Simulation summary

At the r2SCAN+rVV10 level, a-Ge₉Sb₄₀Te₅₁ (at.%) (remark: a learned potential made the glass) shows a gravimetric density of 5.839 g/cc, an elastic modulus of 23.352 GPa, a mean number of nearest neighbours of 2.753, an average bond length of 2.865 Å and a formation energy E_f of 0.029 eV/atom.